{"formula": "hexagonal SrAl2O4", "sg": "P63", "case": "Cl_i defect", "xc": "r²SCAN", "E_bind (single Cl interstitial) [eV]": -1.13, "ΔV on adding one Cl atom [Å³]": 5.7, "net cell magnetic moment change ΔM for one added Cl atom [Bohr magnetons]": 1}
{"formula": "Nb2Mo2AlC3", "sg": "P63/mmc", "xc": "r²SCAN", "net magnetization [Bohr magnetons per atom]": 0.00}
{"formula": "LaAu11Ga", "sg": "C2/m", "case": "neutral Ga vacancy", "xc": "r²SCAN", "vacancy-induced change in total magnetic moment [Bohr magnetons]": 0.00}
{"formula": "Mg4TeSe2S", "sg": "Pmn21", "case": "(010) slab", "xc": "r²SCAN", "E_vac − E_VBM [eV]": 6.25}
{"formula": "CaReB4", "sg": "Cmmm", "xc": "r²SCAN", "formation enthalpy [eV/atom]": -0.44}
{"formula": "ErTa3C4", "sg": "Cmmm", "xc": "r²SCAN", "formation enthalpy [eV/atom]": -0.69}
{"formula": "Nb3WMo6", "sg": "P21/m", "case": "(110) slab", "xc": "r²SCAN", "specific surface energy [J m⁻²]": 3.23}
{"formula": "Li2MnN2", "sg": "Ibam", "xc": "r²SCAN", "bulk modulus B0 [GPa]": 91}
{"formula": "U2AlC2", "sg": "I4/mmm", "xc": "r2SCAN+rVV10", "formation enthalpy [eV/atom]": -0.25}
{"formula": "TiTa2C3", "sg": "Immm", "case": "dilute solid solution of hafnium", "xc": "r²SCAN", "dissolution energy of hafnium [eV]": -2.17, "hafnium solution energy E_sol at saturation [eV]": 0.15, "Hf solute misfit volume ΔV [Å³]": 4.3}
{"formula": "Ba2CeO4", "sg": "Pbam", "xc": "r²SCAN", "formation enthalpy [eV/atom]": -3.25}
{"formula": "CdInSbTe", "sg": "Pmn21", "xc": "r2SCAN+rVV10", "bulk modulus B0 [GPa]": 44}
{"formula": "Y3As2S", "sg": "Immm", "xc": "r²SCAN", "shear modulus [GPa]": 59, "Young's modulus [GPa]": 145}
{"formula": "TbCu2Ga2", "sg": "P4/nmm", "xc": "r²SCAN", "formation enthalpy [eV/atom]": -0.49}
{"formula": "LuBi15V16O64", "sg": "I-4m2", "case": "no spin", "xc": "r²SCAN", "volume [Å³/atom]": 14.2}
{"formula": "AgBe7Sn8As16", "sg": "I-4", "xc": "r2SCANh", "formation enthalpy [eV/atom]": -0.21}
{"formula": "LiIn2I3", "sg": "Pnma", "xc": "r2SCAN+rVV10", "calculated band gap [eV]": 2.20}
{"formula": "BaSrO2", "sg": "R-3m", "xc": "r2SCAN+rVV10", "volume [Å³/atom]": 18.9}
{"formula": "KAgHfTe3", "sg": "P21/m", "xc": "r2SCAN+rVV10", "bulk modulus B0 [GPa]": 29}
{"formula": "Ba3In2O6", "sg": "I4/mmm", "xc": "r²SCAN", "remark": "no self-trapped carrier was found", "energy gain on self-trapping of an excess electron [eV]": 0.00, "self-trapping energy of a metal- or metalloid-centered electron polaron [eV]": 0.00}
{"formula": "PrPd5Al2", "sg": "I4/mmm", "xc": "r²SCAN", "remark": "4f moments left out", "net magnetization [Bohr magnetons per atom]": 0.00}
{"formula": "NiAs-type PtBi", "sg": "P63/mmc", "xc": "r²SCAN", "crystal density [g/cm^3]": 14.57, "energy relative to competing phases [meV atom⁻¹]": -55, "E_coh per atom [eV/atom]": 4.24, "Fermi-level density of states [per eV per atom]": 0.44}
{"formula": "Ca2TiWO6", "sg": "P21/c", "case": "(111) slab, on: anion, u: W 4", "xc": "r2SCAN+U with 4 eV on W", "anion-site hydrogen adsorption energy ΔE_ads [eV]": -0.27}
{"formula": "PdSi", "sg": "P213", "case": "(201) slab", "xc": "r²SCAN", "E_vac − EF [eV]": 4.71}